Simulation summary

* In4GaAlSb6 (C2), Cd substituting for In (site 2 of 4), 1 in 12: TM (remark: doubtful: it includes the strain energy of another functional's geometry) substitution energy E_sub 0.05 eV
* CsO₃Br (R3m, #160): HSE06 calculated largest energy gap near the Fermi level 5.929 eV, calculated HOMO-LUMO gap 5.929 eV
* RhCo₃ (Pm3̄m, #221), (311) face, t_film = 4.3 Å: PBEsol specific surface energy 2.72 J/m^2
* ScNi2Zn (P4/mmm): r2SCAN formation energy -0.37 eV/atom
* Pt₃In₈Ga (Pm3̄m, #221), point defect In_{Pt}×, 24-atom simulation cell, with respect to the elemental phases: PET-MAD-S 1.6 (machine-learned potential) formation energy 1.87 eV
* CaGeSeO6 (P312), (11-20) surface, 4.9 Å film: LDA conduction band minimum below the vacuum level 3.98 eV
* Pt2Pd3Cu (P4/mmm): PBEsol elastic constant C33 261.1 GPa, elastic constant C44 94.85 GPa, Poisson's ratio (Hill) 0.363, polycrystalline longitudinal sound velocity 4.571 km s⁻¹, shear sound speed (polycrystalline) 2.120 km s⁻¹, elastic-constant Debye temperature TD 293.8 K
* Co₂Ge₃ (C2/c, #15), (010) face, t_film = 7.4 Å: PBEsol electron work function 4.51 eV
* CoPt₂Ge₄ (C2/m, #12), (110) face, t_film = 9.5 Å: HSE06 electron work function 4.62 eV
* MnFe₂Pt (I4/mmm, #139), (100) face, t_film = 7.2 Å: HSE12s (remark: not the ground state) calculated Eg 0.00 eV
* YPd5Al2 (I4/mmm), (100) surface, 10.2 Å film: BEEF-vdW electron work function 4.48 eV
* Li₂CaI₄ (C2/m, #12), (110) face, t_film = 13.0 Å: LAK VBM depth below vacuum 6.75 eV
* Sr₂Nb₂O₇ (C2/m, #12), (110) face, t_film = 16.9 Å: HSE03 calculated direct band gap 5.312 eV [measured: bulk Sr2Nb2O7 ((110) layered perovskite, Cmc21): band gap = 4.1 eV]
* Nb4Mo (I4/m): HSE06 calculated Eg 0.00 eV
* ScCo₂ZnGe₂ (P3̄m1, #164), (112̄0) face, t_film = 4.0 Å: HSE06 DOS within ~0.2 eV of EF 0.487 states/eV per atom
* V2Zn3HgGa2 (Fmmm): r2SCAN bulk modulus B 129 GPa
* MgLa₃Al₂ (P3̄m1, #164): PET-OMat-S (machine-learned potential) bulk modulus B 42 GPa
* VNi₂Ga (I4/mmm, #139), (100) face, t_film = 3.9 Å: HSEsol DOS within ~0.2 eV of EF 0.303 states/eV per atom
* ordered CoGe₀.₂Si₀.₈ (P4/m, #83), (110) face, t_film = 4.5 Å: BEEF-vdW (remark: doubtful: it includes the strain energy of another functional's geometry) specific surface energy 2.08 J/m^2
* ZrTiNb2N4 (P3m1): PET-OMat-S (machine-learned potential) (remark: without LO-TO splitting) top zone-centre optical mode 656 cm-1
* Cd₄ZnSe₄S (P1, #1): PET-OMat-S (machine-learned potential) shear sound speed (polycrystalline) 1.868 km s⁻¹, elastic-constant Debye temperature TD 206.1 K
* Y₃Zr₃TaN₈ (R3̄m, #166), point defect Y_{Zr}×, 30-atom simulation cell, with respect to the elemental phases: r2SCAN formation energy 0.42 eV
* 1T'-TaTe2 (C2/m), La substituting for Ta (site 1 of 2), 1 in 9: MACE-MPA-0 (machine-learned potential) (remark: doubtful: it includes the strain energy of another functional's geometry) substitution energy E_sub -0.74 eV
* La₃Rh₁₈Ga₂Si₁₀ (C2, #5), closely spaced dopants: r2SCAN a-axis length 10.40 angstrom, lattice parameter b 12.17 angstrom, cell parameter along the c axis 8.018 angstrom, minimum distance between the two gallium atoms 2.700 angstrom